Calculated properties

crystal, space group, case, method, remark, result
Ti2FePd9, #123, "+3% shear, axes [001] and [100]", HSE06, doubtful: the cell isn't fully relaxed, mean density of states in a window of roughly ±0.4 eV centred on EF 0.291 states/eV per atom; spin polarization near the Fermi level -5.13 %; maximum local spin moment 3.759 μ_B; strain energy 2.331 meV atom⁻¹; τ_shear 3.234 GPa
OsSn2, #69, -, r2SCAN, -, mean density of states in a window of roughly ±0.4 eV centred on EF 0.646 states/eV per atom
FeCu2Al4, #166, "R-3m chemical order, 50% hetero-pairs", PBEsol, "doubtful: the average over energy may be far from the value at the Fermi level itself, and can even change the other way", mean density of states in a window of roughly ±0.4 eV centred on EF 0.422 states/eV per atom
Nb2Pt2GeSi, #26, -, LAK, -, mean density of states in a window of roughly ±0.4 eV centred on EF 0.509 states/eV per atom
Ba4Sn3Ge9, #8, uniaxial strain ∥ [001]: -0.8%, HSE03, -, mean density of states in a window of roughly ±0.4 eV centred on EF 0.366 states/eV per atom
WV2S2Se4, #156, ferromagnetic, LDA, -, mean density of states in a window of roughly ±0.4 eV centred on EF 0.458 states/eV per atom; spin polarization near the Fermi level -3.61 %; maximum local spin moment 0.592 μ_B
Y3PS2, #12, ordered Immm structure, optB88-vdW, -, mean density of states in a window of roughly ±0.4 eV centred on EF 0.375 states/eV per atom
Ti3C2As, P63/mmc, "-3% biaxial strain in the (10-10) plane, other dimensions held", PBEsol, -, mean density of states in a window of roughly ±0.4 eV centred on EF 0.400 states/eV per atom; strain energy 33.08 meV atom⁻¹; ⟨σ∥⟩ (tension positive) -16.22 GPa
WTiMo2S8, #44, uniaxial strain ∥ [001]: +0.8%, rev-vdW-DF2, -, mean density of states in a window of roughly ±0.4 eV centred on EF 0.302 states/eV per atom; strain energy 0.577 meV atom⁻¹; tension-positive uniaxial stress 1.505 GPa
Sn4S4SeTe3, #156, -1% (0001) biaxial strain, rev-vdW-DF2, -, mean density of states in a window of roughly ±0.4 eV centred on EF 0.397 states/eV per atom; strain energy 1.853 meV atom⁻¹; ⟨σ∥⟩ (tension positive) -1.050 GPa
Ba4Rh2AgAuN2, I4/mmm, -, optB88-vdW, -, mean density of states in a window of roughly ±0.4 eV centred on EF 0.424 states/eV per atom
Hf3SnSe7Te, P3m1, +1.6% biaxial strain in the (0001) plane, r2SCAN+rVV10, "doubtful: the average over energy may be far from the value at the Fermi level itself, and can even change the other way", mean density of states in a window of roughly ±0.4 eV centred on EF 0.120 states/eV per atom